tetragonal intermetallic BaMgBi2(100) in P4/nmm, 7.0 Å film by HSE06 -> theoretical band gap 0.0 eV
tetragonal intermetallic MgNb2Ir3 in P4/mmm by HSE06 -> theoretical band gap 0.0 eV
orthorhombic intermetallic CaPt2In7 in Fmmm, Pb_In center (12-fold site), 1 in 21 by r²SCAN -> density of states within about 0.4 eV of the Fermi level 0.335 states/eV per atom
monoclinic rubidium chromium chloride (RbCrCl3) in C2/c, (100) facet, 12.0 Å film by HSE06 (remark: not the ground state) -> mean distance to the nearest neighbour 2.582 Å, distance between the film's outermost nuclei 10.24 Å, shortest distance between two atoms 2.379 Å
orthorhombic CaMg2CdTe3Se in Immm by rMS-RPBEl -> volume 28 Å³/atom
CsHPtF6 in C2, Fe substituting for Pt, 1 in 4 by HSE06 (remark: doubtful) -> theoretical widest gap near the Fermi level 1.517 eV
A15 Nb3Pt in Pm-3n, Pb_Nb center, 1 in 24 by MS-PBEl -> density of states within about 0.4 eV of the Fermi level 0.945 states/eV per atom
monoclinic magnesium gallium arsenide (MgGaAs) in C2, (001) facet, 22.5 Å film by HSE06 -> ionization potential 3.6 eV
orthorhombic intermetallic Co6Ga5Al(010) in Cmmm, 18.1 Å film by PET-OMat-S (machine-learned potential) -> surface energy 1.4 J/m2
Cd3Se2Te in Fdd2, (010) surface, 13.2 Å film by mTASK -> ionization potential 5.8 eV
intermetallic MgPd2Cu, (110) surface slab, about 11 Å thick by WC -> density of states within about 0.2 eV of the Fermi level 0.265 states/eV per atom
rhombohedral barium lanthanum yttrium telluride (Ba4La3YTe8) in R-3m, neutral Vac_Ba center (site 2 of 2), 32-atom cell, from the pure elements by PET-MAD-S 1.6 (machine-learned potential) -> formation energy 1.6 eV
intermetallic Ta10Nb, (001) surface slab, about 7 Å thick ({510} on the underlying cubic axes), with V for the outermost Ta by PBEsol -> density of states within about 0.2 eV of the Fermi level 1.118 states/eV per atom
monoclinic LiH2N in C2/c, 2D sheet, 2 layers by rVV10 -> hole mass (harmonic mean over directions) 0.968 m_e
2H beta-CuCNS, Re_Cu center, 1 in 8 by optB86b-vdW (remark: doubtful: it includes the strain energy of another functional's geometry) -> substitution energy 4.1 eV
tetragonal manganese copper nitride (Mn2Cu2N) in P4/mmm by PBEsol -> volume 11 Å³/atom
monoclinic Mo2Re2S5Se3 in Pm by r2SCAN+D3(BJ) -> formation energy -0.7 eV/atom
tetragonal intermetallic Ti4AgAl5 in P4/mmm, neutral Vac_Al center (site 1 of 3), 40-atom cell, from the pure elements by HSE06 (remark: doubtful: it includes the strain energy of another functional's geometry) -> formation energy 3.2 eV
tetragonal intermetallic Pt2Ni2Cu3Ru in I4mm by MACE-MPA-0 (machine-learned potential) -> formation energy 0.1 eV/atom
orthorhombic hafnium titanium nitride (HfTi2N) in Cmmm, (100) facet, 6.8 Å film by MACE-MPA-0 (machine-learned potential) -> surface energy 1.6 J/m2
tetragonal intermetallic Sc4ZrNi5(101) in P4/mmm, 12.2 Å film by PBEsol -> work function 3.8 eV
tetragonal intermetallic CrNi5 in P4/mmm by HSE12 (remark: doubtful) -> magnetic moment 1.2 μB/atom
MnAsS4, Sn_As center in a sheet, 1 in 6 by LDA -> work function 5.7 eV
Mn2FePdNi2 in P4mm, (110) surface, 7.7 Å film by BEEF-vdW -> density of states within about 0.2 eV of the Fermi level 0.743 states/eV per atom, spin polarisation near the Fermi level -54.29 %, largest spin moment on one atom 4.037 μB